Simulation summary

Crystal	Space group	Case	Theory	Remark	Result
C-type scandium sesquioxide	-	boron interstitial	HSE	a lower state may be missing; a charge may not be stable; the host's gap may be too narrow; this method missed its lab check	(1+/0) defect level above the top of the valence band 4.61 eV; donor ionization energy (1+/0) 1.10 eV; acceptor ionization energy (0/1-) 4.76 eV; (0/1-) defect level below the bottom of the conduction band 0.95 eV
a-Ga2O3	-	O atom (bonded to 3 Ga at 1.80 to 2.14 Å) (the higher in coupling of 2 such), sample 4, generated by quenching, no defect introduced	r2SCAN with semicore states	such values missed their lab check; a learned potential made the glass	nuclear quadrupole coupling constant C_Q of ¹⁷O 5.43 MHz
reaction AlH(Cp)* → Al(Cp)* + H* on Al/Sc-terminated Al3Sc(111)	-	-	harmonic transition-state theory on RPBE//rev-vdW-DF2	-	log10(k_f/s⁻¹) at 200 °C 11.5; log10(k_f/s⁻¹) at 300 °C 11.8; log10(k_f/s⁻¹) at 400 °C 12.1; log₁₀(k_−1/s⁻¹), reverse step, per site with θ = 1 for each reacting adsorbate, T = 300 °C 9.4
TiAl	P4/mmm	free-standing 0.23 nm thick (111) film, indices of the four-atom cell, 1 atomic layer	RPBE on rescaled r2SCAN geometries	this method missed its lab check on elements' work functions	work function 4.28 eV
MoCl5 adsorbed on the Mo (111) facet	-	-	rev-vdW-DF2	some starts fell apart, so it may be short-lived	shortest molybdenum-molybdenum bond from adsorbate to surface 2.82 Å; closest Cl(ads)–Mo(surf) contact 2.35 Å; longest Mo-Cl bond length in the adsorbate 2.62 Å
low-density a-InGaZnO4 model with ρ = 5.24 g·cm⁻³	-	Zn atom (bonded to 4 O; 3.94 Å from the defect) at interstitial H (charge -1; as a hydroxyl; nearest metals Zn at 2.5 Å, Ga at 2.7 Å, In at 2.9 Å, Ga at 3.3 Å and Ga at 3.6 Å)	r²SCAN	not checked against measurements; a learned potential made the glass; metals trap two of the electrons, and in HSE06 such forms are almost never as stable as charge +1; includes a lasting rearrangement of the glass; without the cell's charged background, about 0.2 eV higher per unit of positive charge; with the core hole its sign may differ	ΔE_B(Zn 1s, initial state) with respect to the pristine-film Zn average 0.28 eV; initial-state contribution to the Zn 1s binding energy shift, referenced to the same atom with no defect present 0.10 eV
amorphous HfO2 surface with an OH density of 6.7 nm⁻²	-	reaction GaMe3 → GaMe2* + Me* (GaMe3 = trimethylgallium), 10 Pa gas pressure, 1.19 nm² cell	transition-state theory on HSE06-D3(BJ)//r2SCAN+rVV10	r2SCAN+rVV10 missed its lab check on sticking probabilities; one patch of a glass that a learned potential made; the product can fall back, so it assumes a further step that takes 1 s; with estimated vibrations	log10 of the net rate per site in s⁻¹ at 150 °C, for this reaction in the absence of competing ones -4.3; log10 of the net rate per site in s⁻¹ at 250 °C, for this reaction in the absence of competing ones -6.1; log10 of the net rate per site in s⁻¹ at 350 °C, for this reaction in the absence of competing ones -7.5; log10 of the net rate per site in s⁻¹ at 450 °C, for this reaction in the absence of competing ones -8.6
aqueous conversion of [Pd(C2H7NO)(H2O)2]²⁺ (square planar, singlet, ligand bound by 1 alcohol OH and 1 amine N, protonated at coordinated alcohol O) to [Pd(C2H7NO)(H2O)3]²⁺ (square planar, singlet, ligand bound by 1 amine N, protonated at alcohol O)	-	balanced by liquid water; ligand, in any protonation state: ethanolamine	LC-ωPBE-D3(BJ)/SMD//B3LYP-D4 with no outer waters	not checked against measurements	standard free energy change ΔG° at 25 °C 13.2 kJ mol⁻¹